First-principles data

Within RPBE, a lone Ru adatom at a B step of Ru(0001) whose edge carries Ni in every third site, the step having a triangular microfacet (remark: functionals disagree on its spin; the added element's arrangement is assumed) is found to have an adatom energy at the step bottom relative to the terrace of -0.410 eV.
Within r2SCAN on HSE06 geometries, a nearest-neighbor Sc_Hf–H_i pair in m-hafnium oxide (charge +1, spin 1/2, about C1 symmetry, nucleus: O with 3 Hf at 2.05 to 2.13 Å, 2.72 Å from the atom with the most spin) (remark: in a test radical the isotropic part was over 25% off the all-electron value) is found to have an a_iso(¹⁷O) of -8.72 MHz and an anisotropic part b of the ¹⁷O hyperfine interaction (A∥ = a_iso + 2b) of -10.3 MHz.